DFT results

Calculations on Sn3PbSeS3 [Imma] with HSE06 (remark: doubtful: it includes the strain energy of another functional's geometry) yield an energy relative to the P4/mmm ordering of -3.683 meV/atom.
With SCAN, we obtain for Pb4S3Se [Imma] (remark: doubtful: it includes the strain energy of another functional's geometry) an energy relative to the P4/mmm ordering of -0.702 meV/atom.
With LDA, we obtain for Zr₃TiN₄ [No. 139] (remark: doubtful: it includes the strain energy of another functional's geometry) an energy relative to the P4/mmm ordering of 2.975 meV/atom.
With rigid-ion Morse (force field), we obtain for CaMgO₂ (calcium magnesium dioxide) [No. 166] an energy relative to the P4/mmm ordering of -81.58 meV/atom.
With BLYP, we obtain for YScN2 [Fd-3m] (remark: doubtful: it includes the strain energy of another functional's geometry) an energy relative to the P4/mmm ordering of -31.72 meV/atom.
Calculations on Hf₂RuNi [No. 139] with PBE (remark: doubtful) yield an energy relative to the P4/mmm ordering of 27.23 meV/atom.
Calculations on CrNbN₂ [No. 166] with PET-OMat-S (machine-learned potential) yield an energy relative to the P4/mmm ordering of -33.51 meV/atom.
With PBEsol, we obtain for Sn₃GeSe₄ [No. 74] (remark: doubtful: the cells may differ in a second way, such as a distortion that only some of them made, so their differences needn't come from the stated change) an energy relative to the P4/mmm ordering of -3.089 meV/atom.